Simulation summary

At the HSE12s level, the (010) facet of cesium zinc arsenide (CsZnAs) in C2/m (6.3-Å-thick slab) shows a computed band-gap energy of 1.27 eV. At the MS-PBEl level, the (11-20) facet of ordered Mg0.4Cd0.6S0.8Se0.2 in R3m (4.1-Å-thick slab) shows a conduction band minimum below the vacuum level of 3.30 eV. According to PBEsol, niobium aluminum carbide (Nb4AlC3) in P6_3/mmc has a DOS near EF (about ±0.4 eV) of 0.308 states/eV per atom. According to PET-MAD-S 1.6 (machine-learned potential), the Ba-Pd-Al compound BaPd2Al in Pmmn has a lowest zone-centre optic mode frequency (negative when imaginary) of 59.71 cm-1. At the r2SCAN+SOC level, the (11-20) facet of Nb2WCN2 in P-6m2 (7.3-Å-thick slab) shows a WF of 4.31 eV. At the MACE-MPA-0 (machine-learned potential) level, the (001) surface of BaTiO3 in C2/c (5.9 Å film) shows a specific surface energy of 0.52 J m⁻². According to PET-OMat-S (machine-learned potential), the (001) surface of CrRh2 in I41/amd (16.9 Å film) has a specific surface energy of 2.52 J m⁻². At the PBEsol level, ordered Hg0.25Zn0.75S0.75Te0.25 in P3m1 shows a Voigt–Reuss–Hill shear modulus of 23.47 GPa, a VRH Young's modulus of 62.63 GPa, an elastic stiffness constant C11 of 92.10 GPa, an elastic stiffness constant C12 of 48.40 GPa, an elastic stiffness constant C13 of 41.66 GPa and an elastic stiffness constant C33 of 121.7 GPa.